{"formula": "wurtzite gallium(III) nitride", "sg": "P63mc", "case": "complex of scandium at the gallium position and beryllium at the gallium position, net spin 1 μB at charge 0 and 0 μB at charge -1", "xc": "r2SCAN + one-dimensional multiphonon theory with HSE06 coupling", "remark": "one charge would lose its carrier to a band; such values missed their lab check badly, and real capture can be far faster", "direct multiphonon capture cross-section at 300 K (electron capture at charge 0) [cm²]": 1.6e-24}
{"formula": "interfacial Re at coincident Mo(110)/w-AlN(000-1) (N-terminated)", "case": "one solute atom per 0.84 nm², matched at 6:5 surface cells, rotated by 19.5°, AlN strained by 1.4% and -0.6%", "xc": "RPBE", "remark": "the same calculation in r2SCAN missed its lab check; an idealized interface, with no sites tried inside the AlN; includes a transfer of charge that parted faces wouldn't have", "Rice-Wang change in the work of separation per solute atom (negative if embrittling) (solute on the AlN fracture surface) [eV]": -0.62}
{"formula": "hydroxylated m-ZrO2(001) slab with 7.5 bridge-bonded OH per nm² of surface", "case": "C atom (in C9H24N3Zr; bonded to 3 H and C; one of 3 alike) of the adsorbed product of the step O-H* + Zr(NEtMe)4 → O-Zr(NEtMe)3* + HNEtMe, coverage 0.93 per nm²", "xc": "PBEsol ΔSCF on r2SCAN+rVV10 geometries", "remark": "not checked against measurements; the product may have lower forms", "core-level C 1s binding-energy shift (relative to C bonded to 3 H and C in gaseous Zr(NEtMe)4) [eV]": -0.50}
{"formula": "wurtzite aluminum nitride", "sg": "P63mc", "case": "complex of lithium at the aluminum position and carbon at the nitrogen position, charge 0, spin 1/2, about Cs symmetry, nucleus: Al with 3 N at 1.84 to 2.01 Å, 1 C at 1.90 Å and 2 Al at 2.53 Å, 1.9 Å from the atom with the most spin", "xc": "HSE06", "remark": "this charge is never the stable one; the isotropic part lacks core polarization", "principal ²⁷Al hyperfine value (smallest in size) [MHz]": -32.7, "principal ²⁷Al hyperfine value (middle in size) [MHz]": -33.4, "principal ²⁷Al hyperfine value (largest in size) [MHz]": -34.9}
{"formula": "α-Ga2O3 (R-3c) with H on 2.08% of the O sites (1.3×10²¹ cm⁻³)", "case": "periodic array of neutral dopants, at the undoped r2SCAN lattice, no spin-orbit coupling", "xc": "HSE06 on r2SCAN geometries", "remark": "not checked against measurements", "spectral weight kept by the unfolded band (at the Fermi surface) [%]": 67, "share of the band on H (at the Fermi surface) [%]": 0.7, "share of the band on the replaced atom before doping (at the Fermi surface) [%]": 1.0}
{"formula": "the second intermediate in the aqueous oxidation of the Ge-Se bond of GeH2(OH)-SeGeH3 (a cluster model of GeSe) by H2O2", "case": "3 further explicit waters, etchant at 1 mol/L, multistep oxidation; at this point: with the bond whole after the oxidant has split", "xc": "ωB97M-V/SMD//B3LYP-D4", "Ge-Se Wiberg bond order (bond to the leaving group)": 0.80, "intrinsic atomic orbital charge on the central Ge [e]": 0.86, "intrinsic atomic orbital charge on the leaving Se [e]": 0.58}
{"formula": "bare Cu(110)", "case": "ordered monolayer of the thiol C6H6S (R-SH → RS* + ½ H2, R = phenyl), 3.19 molecules per nm², 2 per cell", "xc": "r2SCAN+rVV10 on rev-vdW-DF2 geometries", "remark": "not checked against measurements; without the metal adatoms that real thiolates bind; a thicker slab binds a little more weakly; a ring has leant over, and binds through its carbons", "reaction energy per molecule (from the uncoated surface and the gas, negative if favourable) [eV]": -2.30}
{"formula": "amorphous-phase Ga2O3", "case": "Ga atom (bonded to 4 O; 3.15 Å from the defect) at interstitial H (charge -1; as a hydroxyl; nearest metals Ga at 2.4 Å, Ga at 2.6 Å, Ga at 2.8 Å, Ga at 2.8 Å and Ga at 2.9 Å)", "xc": "r2SCAN", "remark": "not checked against measurements; a learned potential made the glass; metals trap two of the electrons; without the cell's charged background, about 0.2 eV higher per unit of positive charge; with the core hole its sign may differ", "initial-state Ga 1s binding-energy shift (relative to its element's mean in the defect-free film) [eV]": 0.12, "initial-state Ga 1s binding-energy shift (relative to the same atom without the defect) [eV]": 0.10}
{"formula": "HCO adsorbed on Si-terminated Mo5Si3(110)", "xc": "optB88-vdW//rev-vdW-DF2", "remark": "the same calculation in rev-vdW-DF2 missed its lab check", "formation energy (against CH4(g), H2O(g) and H2(g)) [eV]": 1.15}
{"formula": "a-In-Zn-O (cation ratio In:Zn = 5:1)", "case": "O atom (bonded to 2 In and 2 Zn at 1.98 to 2.40 Å), defect-free, quenched sample 7", "xc": "r2SCAN", "remark": "such values missed their lab check; a learned potential made the glass; the sign means little, as η is near 1", "quadrupole coupling C_Q of ¹⁷O [MHz]": 2.27, "field-gradient asymmetry η": 0.93}
{"formula": "hydrogen-passivated Si(100)-2×1 surface with one hydrogen atom on each dimer atom", "case": "etch step (*Si)2(*SiH)Si• + COF2(g) → (*Si)2(*SiH)SiF + COF(g) (the dangling bond taking F from COF2), 1.18 nm² cell", "xc": "HSE06-D3(BJ)//r2SCAN+rVV10 with a CCSD(T) cluster correction", "remark": "not checked against measurements", "adsorption energy before reaction (negative if bound) [eV]": -0.20, "reaction energy (from the separated reactants to the separated products) [eV]": -0.59, "reaction energy (from the separated reactants to the adsorbed products, before desorption) [eV]": -0.79, "desorption energy of the gaseous product [eV]": 0.20}
{"formula": "first transition state for Si-N bond cleavage in the silicon nitride cluster model Si(NH2)3-NH2 by HF in water", "case": "2 further explicit waters, etchant at 1 mol/L, associative path; at this point: Si-F forms", "xc": "ωB97M-V/SMD//B3LYP-D4", "Si-N Wiberg bond order (bond to the leaving group)": 0.79, "intrinsic atomic orbital charge on the central Si [e]": 1.75, "intrinsic atomic orbital charge on the leaving N [e]": -1.06, "Si-F Wiberg bond order (forming bond)": 0.17}
{"formula": "transition state of the gas-phase ligand exchange Cu(P(CH3)3)(acac) + SiH2Cl2 → Cu(P(CH3)3)Cl + SiH2ClOC(CH3)(CHC(CH3)(O))", "case": "singlet path; acac: acetylacetonate", "xc": "ωB97X-D3(BJ)", "magnitude of the imaginary frequency [cm-1]": 70, "total Hirshfeld charge on the first reactant's atoms [e]": 0.36}
{"formula": "near-interface W_Zn plus H in an a-Al2O3/a-InGaZn4O7 stack", "case": "6.9 Å into the amorphous InGaZn4O7 from interface 1", "xc": "HSE06", "remark": "one site in one model", "net spin moment (charge state +5) [μB]": 0.00}
{"formula": "Si0.5Ge0.5(100)-(2×1), with one Cl on each dimer atom", "case": "etch step (*Si)GeCl3 + H(g) → *Si• + GeHCl3(g) (H• breaking the last Ge-Si back bond, from the Ge side; once the site has reacted with 2 Cl2), at a site where one Ge atom starts bonded to Cl at 2.17, Cl at 2.17, Cl at 2.17, Si at 2.52 Å, 1.22 nm² cell", "xc": "HSE06-D3(BJ)//r2SCAN+rVV10", "remark": "not checked against measurements; includes the strain of a crowded layer; one random arrangement of the alloy", "adsorption energy before reaction (negative if bound) [eV]": -0.02, "reaction energy (from the separated reactants to the separated products, at the best site found) [eV]": -2.74}
{"formula": "chd adsorbed on Mo(110) precovered with 5.3 Br per nm²", "case": "1.12 nm² cell, chd: 1,3-cyclohexadiene", "xc": "rev-vdW-DF2", "remark": "the layer rearranges into a higher form than its reference, and a lower one may exist", "net Bader charge on the adsorbate [e]": -0.91, "work function change on adsorption [eV]": -0.16, "highest harmonic wavenumber of the adsorbate [cm-1]": 3037}
{"formula": "Ru (ruthenium metal)", "sg": "P63/mmc", "case": "ordered alloy formed by replacing 1 out of every 16 Ru atoms with Nb, neutral Ru15Nb cell of symmetry P-6m2, in tension along [0001], other stresses relaxed", "xc": "r2SCAN", "transverse strain (along [2-1-10], at 1% tensile strain) [%]": -0.2, "transverse strain (along [2-1-10], at 2.5% tensile strain) [%]": -0.5, "transverse strain (along [2-1-10], at 5% tensile strain) [%]": -1.0, "transverse strain (along [2-1-10], at 7.5% tensile strain) [%]": -1.4, "transverse strain (along [2-1-10], at 8.8% tensile strain) [%]": -1.6, "transverse strain (along [2-1-10], at 10% tensile strain) [%]": -1.8}
{"formula": "amorphous HfO2 and amorphous SiO2 between TiN(001) electrodes with 1.7 more O per nm²", "case": "Ti atom (bonded to 5 N at 2.07 to 2.12 Å and 1 O at 2.08 Å; bonded to the added O; 2.2 Å into the electrode from the electrode's outer plane against the amorphous HfO2) at O on N's site (in the electrode's outer plane against the amorphous HfO2) in a stack", "xc": "LAK ΔSCF on r2SCAN geometries", "remark": "atoms' shifts narrowly missed their lab check; one small model of the interface; the stack has a lower, rebuilt form", "core-level Ti 2p binding-energy shift (relative to the same atom without the defect) [eV]": 0.08}
{"formula": "In-Ga-Zn oxide (amorphous, 1:3:6 metal atomic ratio)", "case": "Zn atom (bonded to 5 O; 3.83 Å from the defect) at an O vacancy with one H 3.6 Å away (charge -1; as H on metal; the missing O was bonded to 4 Zn; the metals nearest to the vacant site are Zn at 1.6 Å, In at 1.6 Å, Zn at 1.9 Å, Zn at 3.3 Å and Zn at 3.5 Å)", "xc": "r2SCAN", "remark": "not checked against measurements; a learned potential made the glass; metals trap two of the electrons, and in HSE06 such forms are almost never as stable as charge +1; without the cell's charged background, about 0.2 eV higher per unit of positive charge; with the core hole its sign may differ", "initial-state Zn 1s binding-energy shift (relative to its element's mean in the defect-free film) [eV]": -0.44, "initial-state Zn 1s binding-energy shift (relative to the same atom without the defect) [eV]": -0.04}
{"formula": "bare GaAs(110)", "case": "etch step *Ga + *AsH2 + HCl(g) → *Ga-Cl + AsH3(g) (HCl turning AsH2 into AsH3; once the site has reacted with 2 HCl), 1.35 nm² cell", "xc": "HSE06-D3(BJ)//r2SCAN+rVV10", "remark": "not checked against measurements; a better way to the gas may need less", "desorption energy of the gaseous product [eV]": 1.11}
{"formula": "Zn diffusion along the Σ5 (310)[001] symmetric tilt grain boundary in fcc Rh", "xc": "r2SCAN", "remark": "this method missed its lab check", "migration barrier of the pair of substitutional Zn and a vacancy on Rh sites (along [001]) [eV]": 0.89, "migration barrier of the pair of substitutional Zn and a vacancy on Rh sites (along [1-30]) [eV]": 0.89, "migration barrier of the Zn interstitial or interstitialcy (along [001]) [eV]": 1.52}
{"formula": "C", "sg": "Fd-3m", "case": "Mg on C's site next to Sn on C's site, charge +2, spin 1, about C3v symmetry, nucleus: C with 4 C at 1.51 to 1.56 Å, 1.51 Å from the atom with the most spin, mean of 6 alike", "xc": "HSE06", "remark": "probably depends on the cell's size", "principal ¹³C hyperfine value (smallest in size) [MHz]": -1.83, "principal ¹³C hyperfine value (middle in size) [MHz]": -4.85, "principal ¹³C hyperfine value (largest in size) [MHz]": -5.72, "core-polarization part of the isotropic ¹³C hyperfine coupling [MHz]": -0.91}
{"formula": "SiO2 on the polar faces of GaN", "case": "N atom (bonded to 4 Ga at 1.87 to 1.98 Å; 2.0 Å from the defect's centre; 1.6 Å into the GaN from the interface at the Ga face (0001) of GaN) at a Ga dangling bond (backed by three N) (charge 0; spin moment 1 μB; 0.7 Å into the GaN from the interface at the Ga face (0001) of GaN) in a stack", "xc": "PBEsol ΔSCF on HSE06 geometries", "remark": "atoms' shifts narrowly missed their lab check; one small model of the interface; the mean of any spin-split line", "core-level N 1s binding-energy shift (relative to the mean line inside the GaN without the defect) [eV]": -0.53}
{"formula": "3C-silicon carbide", "sg": "F-43m", "case": "nitrogen interstitial defect, net spin 1 μB at charge 0 and 0 μB at charge -1", "xc": "HSE06", "remark": "a lower electronic state was found; such energies were too low in their lab check", "vertical photoionization energy (electron release from charge -1) [eV]": 0.85, "vertical emission energy if radiative (hole capture at charge -1) [eV]": 1.38}
{"formula": "an extra B atom in amorphous Ta4N5", "case": "in one cell, at the most stable site, with nearby atoms N 1.46, Ta 2.15, Ta 2.22, Ta 2.29, Ta 2.30 Å away", "xc": "r2SCAN", "remark": "a learned potential made the glass", "Bader charge of B [e]": -0.24, "rough partial volume of B [Å³]": 5.5, "largest displacement of a host atom (one of Ta) [Å]": 0.34}
{"formula": "OH-terminated α-cristobalite SiO2(101) with 4.9 OH nm⁻² as single silanols", "case": "reaction O-H* + O-AlMe2* → (O)2AlMe* + CH4 (later ligand exchange; following O-H* + AlMe3 → O-AlMe2* + CH4; the grafted Al is bonded to one O and one OH of the surface), 1.63 nm² cell", "xc": "HSE06-D3(BJ)//r2SCAN+rVV10", "remark": "r2SCAN+rVV10 missed its lab check on barriers", "activation barrier [eV]": 0.61, "reverse barrier (from the adsorbed products) [eV]": 1.47}
{"formula": "amorphous Al2O3 on an amorphous In3GaZn2O8 substrate", "case": "Zn atom (bonded to 4 O at 1.91 to 2.00 Å; 2.4 Å from the defect's centre; 6.6 Å into the amorphous In3GaZn2O8 from the interface) at interstitial H (charge +1; 6.8 Å into the amorphous In3GaZn2O8 from the interface) in a stack", "xc": "r2SCAN ΔSCF on HSE06 geometries", "remark": "atoms' shifts narrowly missed their lab check; one small model of the interface", "core-level Zn 2p binding-energy shift (relative to the mean line inside the amorphous In3GaZn2O8 without the defect) [eV]": 0.53}
{"formula": "V_N–O pair near the Al2O3/Al0.25Ga0.75N(0001) heterointerface", "case": "1.5 Å into the Al0.25Ga0.75N from interface 1, the Ga face, (0001), of Al0.25Ga0.75N against Al2O3", "xc": "HSE06", "remark": "one site in one model; not checked against measurements", "binding energy (positive if bound) relative to a free O atom (charge 0 before and after) [eV]": 7.32, "binding energy (positive if bound) relative to a free O atom (charge -1 before and after) [eV]": 7.10}
{"formula": "a-In-Ga-O (cation ratio In:Ga = 1:5)", "case": "Ga atom (bonded to 4 O; 3.98 Å from the defect) at an O vacancy holding one H (charge -1; as H on metal; the missing O was bonded to 1 In and 2 Ga; nearest metals Ga at 1.6 Å, In at 1.7 Å, Ga at 2.2 Å, Ga at 3.3 Å and In at 3.4 Å)", "xc": "HSE06 on r2SCAN geometries", "remark": "such values missed their lab check; a learned potential made the glass; metals trap two of the electrons, and in HSE06 such forms are almost never as stable as charge +1; includes a lasting rearrangement of the glass", "quadrupole coupling C_Q of ⁷¹Ga [MHz]": -17.0}
{"formula": "pristine (010) facet of Pnma NiSi (smallest lattice constant b)", "case": "surface Ni atom (bonded to 6 Si, and to Ti of the adsorbate; 1.5 Å below the adsorbate-free surface's top heavy atom; one of 2 alike) beside intact adsorbed TiI4, coverage 0.89 per nm²", "xc": "RPBE ΔSCF on r2SCAN+rVV10 geometries", "remark": "its lab check passed, but had no case like this; the thin slab distorts; the surface is metastable, as it has a lower form; partly dissociated, with a bond stretched by over 18%; its calibration, in a metal, may not carry over; at best metastable, as a reacted form is lower", "core-level Ni 2p3/2 binding energy (from the Fermi level, calibrated to one measured line) [eV]": 853.27}
{"formula": "hydroxylated m-HfO2(-111) with 2.3 terminal and 2.3 bridging OH groups per nm²", "case": "band of the bend of CH bonded to two C and Hf (mixed with the bend of OH bonded to two Hf; the 6th highest in wavenumber of 6 such; 7 modes per cell) at the reacting site after the step O-H* + HfCp2Cl2 → O-Hf(C5H5)2Cl* + HCl, 1.3 nm² cell", "xc": "rev-vdW-DF2", "remark": "not checked against measurements; the product may have lower forms", "infrared intensity (per cell, field normal to the surface) [km/mol]": 100}
{"formula": "intermediate in the insertion channel leading to Hf(SiF3)F3 in the gas-phase HfF4 + SiF2 reaction", "case": "singlet, with both the old and the new bonds", "xc": "PBE0-D3(BJ)//ωB97X-D3(BJ)", "remark": "not checked against measurements", "enthalpy at 298 K relative to the separated reactants [kJ/mol]": -75.5}